At the r2SCAN level, LuCoSi in P6_3mc shows a largest site-resolved magnetic moment of 1.24 μB, a μ_0M_s of 0.00 T, a modulus of the electron spin polarization P(EF) of 0.0 % and an energy gain of the FM state over the most stable alternative spin configuration of -59 meV per magnetic atom. At the r2SCAN level, copper thiochromite in Fd-3m shows a largest site-resolved magnetic moment of 2.68 μB, a μ_0M_s of 0.50 T, a modulus of the electron spin polarization P(EF) of 61 % and an energy gain of the FM state over the most stable alternative spin configuration of 42 meV per magnetic atom. Measurements on CuCr2S4 (Fd-3m) find a saturation moment per atom of 0.654 μB (spinel, 4 K).